DFT results

YAgSe2 [No. 12]
functional: PBEsol
transverse acoustic velocity vT in polycrystalline form: 1.831 km s⁻¹
Debye temperature (elastic): 209.2 K